DFT results

Compound	Symmetry	Theory	Theoretical smallest direct gap [eV]
AsS₂	#4	rev-vdW-DF2	1.058